Calculated properties

crystal  symmetry  functional  remark  relative energy E_rel (reference: R3m structure) [meV atom⁻¹]
wurtzite zinc sulfide  -  PET-OMat-S (machine-learned potential)  -  1.88
rocksalt silicon carbide  Fm-3m, #225  non-SCC DFTB (tight binding)  -  894.7
MgZnO2  R-3m, #166  PET-OMAD-S (machine-learned potential)  -  -16.08
CuI  P4/nmm  PBE+D3(BJ)  -  -1.87
cubic perovskite barium titanate  -  DFT (r2SCAN)  doubtful: it includes the strain energy of another functional's geometry  8.18
1T-tungsten disulfide  -  DFT-LDA  doubtful: it includes the strain energy of another functional's geometry  298.6
cubic potassium niobate  -  DFT-LDA  doubtful: it includes the strain energy of another functional's geometry  -10.53
CdZnS2  P-4m2, #115  PET-OMat-S+D3(BJ) (machine-learned potential)  -  -15.64
monoclinic indium monoselenide  -  DFT (PBE)  doubtful: it includes the strain energy of another functional's geometry  41.90